DFT results

1. a-Si3N4 surface bearing 4.3 NH2 groups and 4.3 NH groups per nm², reaction N-H* + Ru(tmm)(CO)3 → N-Ru(CO)3(tmm·H)* (Ru(tmm)(CO)3 = tricarbonyl(trimethylenemethane)ruthenium) at a full inhibitor layer of pinacolborane (bound by HBpin + H* → BC6H12O2* + H2; 1.7 per nm²), less one molecule per cell,, 1.16 nm² supercell: rev-vdW-DF2//r2SCAN+rVV10 (remark: not checked against measurements; its edge-sharing tetrahedra may be unusually reactive; one patch of a glass that a learned potential made; the slab has a lower form) transition-state energy referenced to the reactants at infinite separation 0.41 eV, reaction barrier from the adsorbed state 1.07 eV, shift of the transition-state energy by the inhibitor, inhibited less uninhibited surface, each at its best site 0.02 eV, ΔE, separated reactants → adsorbed products -0.03 eV
2. pristine W(110), reaction HfCpCl3 → C5H4Cl3Hf* + H* (by C-H scission; HfCpCl3 = trichloro(cyclopentadienyl)hafnium) at a full inhibitor layer of butanethiol (bound by BuSH → C4H9S* + ½ H2; 6.1 per nm²), surface cell area 1.48 nm², p = 10 Pa: transition-state theory on r2SCAN+rVV10 (remark: not checked against measurements; from a constrained structure, not a true saddle; the final products' energy is unknown; the inhibitors move aside, over an unknown barrier; with estimated vibrations) log10 of the net rate per site in s⁻¹ at 150 °C, ignoring competing reactions -57.2, log10 of the net rate per site in s⁻¹ at 250 °C, ignoring competing reactions -46.6, log10 of the net rate per site in s⁻¹ at 350 °C, ignoring competing reactions -39.4
3. bare Cu(111), reaction HfCl4 → HfCl3* + Cl* at a full inhibitor layer of p-toluidine (bound by toluidine → C7H8N* + ½ H2; 4.0 per nm²), 1.48 nm² cell, gas at 10 Pa: transition-state theory on rev-vdW-DF2//r2SCAN+rVV10 (remark: not checked against measurements; from a constrained structure, not a true saddle; the inhibitors move aside, over an unknown barrier; the top may be a constrained point on the way into the layer; with estimated vibrations) lg(k/s⁻¹) for the reaction starting from the adsorbed state, 250 °C 1.8
4. pristine Mo(110), reaction MoCl5 → MoCl4* + Cl* at a full inhibitor layer of benzenethiol (bound by PhSH → C6H5S* + ½ H2; 2.0 per nm²), less one molecule per cell,, 1.54 nm² supercell: r2SCAN+rVV10 Bader net atomic charge of the reacting Cl at the saddle point -0.64 e
5. aminated m-HfO2(001) with 3.8 bridging NH2/nm² and 3.8 bridging OH/nm², reaction O-H* + HfCl4 → O-HfCl3* + HCl at a full inhibitor layer of aniline (bound by aniline + NH2* → C6H6N* + NH3; 3.8 per nm²), 1.06 nm² supercell: HSE06-D3(BJ)//r2SCAN+rVV10 (remark: not checked against measurements; the slab has a lower form) reaction energy from the separated reactants to the separated products -0.24 eV
6. a-Ta2O5 (4.7 OH/nm²), MoCl5 adsorbed on a full inhibitor layer of trimethoxy(propyl)silane (bound by Si(nPr)(OMe)3 + H* → SiC5H13O2* + CH4O; 1.6 per nm²), surface cell area 1.27 nm², p = 10 Pa: transition-state theory on optB88-vdW//r2SCAN+rVV10 (remark: not checked against measurements; one patch of a glass that a learned potential made; the slab has a lower form; with estimated vibrations) log₁₀ of the equilibrium fractional surface coverage of the undissociated molecule at 400 °C, reactions excluded -4.1
7. clean C54-TiSi2(001), reaction Ru(C6H6)(chd) → C12H13Ru* + H* (by C-H scission; Ru(C6H6)(chd) = (benzene)(1,3-cyclohexadiene)ruthenium), surface cell area 1.57 nm², p = 10 Pa: transition-state theory on rev-vdW-DF2//r2SCAN+rVV10 (remark: this method missed its lab check on sticking probabilities; a higher saddle may lie on the way; the adsorbed molecule has a nearly broken bond; the slab has a lower form) Arrhenius activation energy of the reaction from the adsorbed state at 250 °C 0.56 eV, lg(k/s⁻¹) for the reaction starting from the adsorbed state, 250 °C 8.7
8. a-SiO2 (4.1 OH/nm²), reaction AlHMe2 → AlC2H6* + H* (AlHMe2 = hydridodimethylaluminium) at a full inhibitor layer of (dimethylamino)trimethylsilane (bound by SiMe3(NMe2) + H* → SiC3H9* + C2H7N; 2.8 per nm²), less one molecule per cell,, 1.45 nm² supercell: r2SCAN+rVV10 (remark: one patch of a glass that a learned potential made; the slab has a lower form) Bader net atomic charge of the reacting Si at the saddle point 3.23 e, Bader net atomic charge of the reacting O at the saddle point -1.60 e, Bader net atomic charge of the reacting Al at the saddle point 2.44 e, Bader net atomic charge of the reacting H at the saddle point -0.71 e
9. pristine Co(0001), reaction CoCp(CO)2 → Co(CO)2* + C5H5* (CoCp(CO)2 = dicarbonyl(cyclopentadienyl)cobalt) at a full inhibitor layer of acetylacetone (enol) (bound by Hacac → C5H7O2* + ½ H2; 2.7 per nm²), less one molecule per cell,, 1.47 nm² supercell: rev-vdW-DF2//r2SCAN+rVV10 (remark: not checked against measurements; other bonds change too) ΔE, separated reactants → adsorbed products -1.21 eV
10. wurtzite-type CoO(0001) surface with a bridging OH coverage of 5.7 nm⁻² (model of the native oxide of Co), tetrakis(dimethylamido)hafnium adsorbed on a full inhibitor layer of butylphosphonic acid (bound by BuPO3H2 → PC4H10O3* + H*; 2.8 per nm²), 1.40 nm² supercell: optB88-vdW//r2SCAN+rVV10 (remark: not checked against measurements; this method nearly closes the oxide's gap) energy of molecular adsorption, with negative values meaning bound -1.34 eV
11. disordered RuO2 layer on Ru(0001), with 3.8 OH per nm² (a model of ruthenium's native oxide), reaction Zr(NMe2)4 → C8H23N4Zr* + H* (by C-H scission; Zr(NMe2)4 = tetrakis(dimethylamido)zirconium), 1.57 nm² cell, gas at 10 Pa: transition-state theory on r2SCAN+rVV10 (remark: this method missed its lab check on sticking probabilities; includes a change of the surface's moments; includes a rearrangement of the surface; its electronic state is in doubt; one patch of a glass that a learned potential made; the product can fall back, so it assumes a further step that takes 1 s; with estimated vibrations) log10 of the net rate per site in s⁻¹ at 150 °C, ignoring competing reactions -3.9, log10 of the net rate per site in s⁻¹ at 250 °C, ignoring competing reactions -0.7, log10 of the net rate per site in s⁻¹ at 350 °C, ignoring competing reactions 1.3, log10 of the net rate per site in s⁻¹ at 450 °C, ignoring competing reactions 1.6
12. amorphous MoO3 with an OH density of 4.1 nm⁻², as a model of native Mo oxide, reaction Mo(MeCp)(CO)2(NO) → Mo(MeCp)(CO)(NO)* + CO (Mo(MeCp)(CO)2(NO) = dicarbonyl(methylcyclopentadienyl)(nitrosyl)molybdenum), surface cell area 1.46 nm², p = 10 Pa: transition-state theory on rev-vdW-DF2//r2SCAN+rVV10 (remark: this method missed its lab check on sticking probabilities; an upper limit; from a constrained structure, not a true saddle; one patch of a glass that a learned potential made; other bonds change too; with estimated vibrations) log10 of the net rate per site in s⁻¹ at 150 °C, ignoring competing reactions -2.0, log10 of the net rate per site in s⁻¹ at 250 °C, ignoring competing reactions -1.3, log10 of the net rate per site in s⁻¹ at 350 °C, ignoring competing reactions -1.0, log10 of the net rate per site in s⁻¹ at 450 °C, ignoring competing reactions -1.0
13. bare (001) surface of tetragonal β-Mo2N-type W2N, reaction Ru(EtCp)2 → C14H17Ru* + H* (by C-H scission, with the H going to the surface's N; Ru(EtCp)2 = bis(ethylcyclopentadienyl)ruthenium), surface cell area 1.46 nm², p = 10 Pa: transition-state theory on r2SCAN+rVV10 (remark: this method missed its lab check on sticking probabilities; crowded by its periodic images; the adsorbed molecule has a nearly broken bond; the product can fall back, so it assumes a further step that takes 1 s; the slab has a lower form; with estimated vibrations) log10 of the net rate per site in s⁻¹ at 150 °C, ignoring competing reactions -12.3, log10 of the net rate per site in s⁻¹ at 250 °C, ignoring competing reactions -9.8, log10 of the net rate per site in s⁻¹ at 350 °C, ignoring competing reactions -8.2, log10 of the net rate per site in s⁻¹ at 450 °C, ignoring competing reactions -7.0
14. pristine (100) surface of TiN, reaction C4H10O3P* + H2O → BuPO3H2 + OH* at a full inhibitor layer of butylphosphonic acid (bound by BuPO3H2 → PC4H10O3* + ½ H2; 5.6 per nm²), 1.78 nm² supercell: optB88-vdW//r2SCAN+rVV10 (remark: r2SCAN+rVV10 missed its lab check on layers' densities and losses; a higher saddle may lie on the way; its electronic state is in doubt) reaction barrier from the adsorbed state 1.77 eV
15. pristine Ru(0001), reaction C2F3O2* + H2O → CF3COOH + OH* at a full inhibitor layer of CF3COOH (bound by CF3COOH → C2O2F3* + ½ H2; 6.3 per nm²), 1.57 nm² supercell: r2SCAN+rVV10 Bader net atomic charge of the reacting H at the saddle point 0.68 e
16. clean c-TaN(100), distorted, reaction HfCl4 → HfCl3* + Cl* at a full inhibitor layer of acetic acid (bound by AcOH → C2H3O2* + ½ H2; 5.2 per nm²), surface cell area 1.54 nm², p = 10 Pa: transition-state theory on rev-vdW-DF2//r2SCAN+rVV10 (remark: not checked against measurements; its electronic state is in doubt; the ideal slab's distortion is peculiar to this cell; the product can fall back, so it assumes a further step that takes 1 s; with estimated vibrations) log10 of the net rate per site in s⁻¹ at 150 °C, ignoring competing reactions -34.9, log10 of the net rate per site in s⁻¹ at 250 °C, ignoring competing reactions -30.9, log10 of the net rate per site in s⁻¹ at 350 °C, ignoring competing reactions -28.2